r²SCAN gives HfMoC2 (space group No. 123) a shear modulus of 197 GPa and a Young's modulus of 483 GPa. r²SCAN gives Be7O6S (space group No. 146) a shear modulus of 133 GPa and a Young's modulus of 324 GPa. r²SCAN predicts that TmAgSe2 (space group No. 164) has a shear modulus of 19 GPa and a Young's modulus of 52 GPa. r2SCAN+U predicts that CaTiO2 (space group No. 194) has a shear modulus of 119 GPa and a Young's modulus of 290 GPa. r²SCAN predicts that TiC (space group No. 194) has a shear modulus of 153 GPa and a Young's modulus of 383 GPa. Measurements on TiC (face centered cubic, Fm-3m) find a shear modulus of 186 GPa. Measurements on TiC (fcc, Fm-3m) find a Young's modulus of 451 GPa. r2SCAN+U gives Cu5Co3GaAlO10 (space group R3m) a shear modulus of 74 GPa and a Young's modulus of 196 GPa. r2SCAN+rVV10 predicts that MoTeSe (space group No. 186) has a shear modulus of 33 GPa and a Young's modulus of 80 GPa. r²SCAN gives Li2TaNbO4 (space group No. 51) a shear modulus of 114 GPa and a Young's modulus of 280 GPa. r²SCAN gives FeCoB2 (space group No. 31) a shear modulus of 145 GPa and a Young's modulus of 368 GPa. r²SCAN predicts that ScIr3Si7 (space group No. 167) has a shear modulus of 128 GPa and a Young's modulus of 315 GPa. r²SCAN predicts that AlGe2Si2As (space group P3m1) has a shear modulus of 55 GPa and a Young's modulus of 135 GPa. r²SCAN gives chalcopyrite GaAlAs2 (space group I-42d) a shear modulus of 46 GPa and a Young's modulus of 115 GPa. r2SCAN+rVV10 gives Zn3BeSe4 (space group No. 121) a shear modulus of 35 GPa and a Young's modulus of 90 GPa. r²SCAN gives Fe2CoNi (space group No. 47) a shear modulus of 44 GPa and a Young's modulus of 124 GPa. r²SCAN predicts that Sc2RuB2 (space group No. 65) has a shear modulus of 107 GPa and a Young's modulus of 265 GPa. r²SCAN gives HfTa9Nb2C6 (space group No. 157) a shear modulus of 147 GPa and a Young's modulus of 370 GPa. r²SCAN predicts that PdBe4B (space group R3m) has a shear modulus of 140 GPa and a Young's modulus of 333 GPa. r2SCAN+U predicts that RbCuO (space group No. 167) has a shear modulus of 7 GPa and a Young's modulus of 19 GPa. r²SCAN predicts that FeCo2Ni3Pt3 (space group No. 44) has a shear modulus of 86 GPa and a Young's modulus of 229 GPa. r2SCAN+U predicts that Ho13Cr5Sb6O42 (space group No. 2) has a shear modulus of 107 GPa and a Young's modulus of 270 GPa. r2SCAN+rVV10 predicts that Ge3TeSe2 (space group No. 62) has a shear modulus of 18 GPa and a Young's modulus of 43 GPa. r²SCAN predicts that Co3P (space group No. 129) has a shear modulus of 115 GPa and a Young's modulus of 296 GPa. r2SCAN+rVV10 predicts that NaLu6Sn2N9 (space group No. 162) has a shear modulus of 128 GPa and a Young's modulus of 311 GPa. r²SCAN gives BaIr2Si2 (space group P21/c) a shear modulus of 49 GPa and a Young's modulus of 131 GPa. r²SCAN predicts that CsAu4Ga4 (space group No. 87) has a shear modulus of 30 GPa and a Young's modulus of 79 GPa. r²SCAN gives wurtzite MnO a shear modulus of 23 GPa and a Young's modulus of 66 GPa. As measured, MnO (cubic, Fm-3m) has a shear modulus of 66 GPa (293 K, polycrystal average from single-crystal data) and a Young's modulus of 173 GPa (polycrystal, 293 K). r²SCAN predicts that CsSi8H (space group No. 10) has a shear modulus of 37 GPa and a Young's modulus of 90 GPa. r²SCAN gives Tb5YN4 (space group Cm) a shear modulus of 72 GPa and a Young's modulus of 179 GPa. r2SCAN+rVV10 gives MgGeN2 (space group P-4m2) a shear modulus of 87 GPa and a Young's modulus of 224 GPa. r²SCAN gives Y2Au3Al5 (space group Cmc21) a shear modulus of 58 GPa and a Young's modulus of 147 GPa. r²SCAN predicts that NiRh2Be6 (space group No. 164) has a shear modulus of 70 GPa and a Young's modulus of 186 GPa. r²SCAN predicts that Zr2CuGa3 (space group Cm) has a shear modulus of 76 GPa and a Young's modulus of 190 GPa.